Simulation summary

When oxygen vacancy (V_O) in the vicinity of the HfO₂/GaN(0001) interface (amorphous HfO₂ on GaN(0001̄) (N face), interface no. 2, 1.5 Å from the interface into the HfO₂, site with 3 Hf nearest neighbours) is calculated with TASK (remark: one site in one model; one charge is only metastable; the glass itself may hold the carrier; a nearby site is lower; a lower state of another sort isn't counted; the defect moves or rebonds away from this site; a lower structure may be missing; the same calculation in HSE06 missed its lab check), the Fermi level position above the GaN VBM where the stable charge state changes between +2 and +1 is -0.45 eV.

When gaseous Cu(NH2)(acac) (name: (acetylacetonato)(amido)copper) is calculated with G0W0@ωB97X-D3(BJ)//ωB97X-D3(BJ) (remark: not checked against measurements), the negative of the energy of occupied level 13 relative to vacuum, counted from the highest, degenerate levels grouped is 11.5 eV, the negative of the energy of occupied level 14 relative to vacuum, counted from the highest, degenerate levels grouped is 11.5 eV, the negative of the energy of occupied level 15 relative to vacuum, counted from the highest, degenerate levels grouped is 12.5 eV, the negative of the energy of occupied level 16 relative to vacuum, counted from the highest, degenerate levels grouped is 12.7 eV, the negative of the energy of occupied level 17 relative to vacuum, counted from the highest, degenerate levels grouped is 12.7 eV and the negative of the energy of occupied level 18 relative to vacuum, counted from the highest, degenerate levels grouped is 13.1 eV.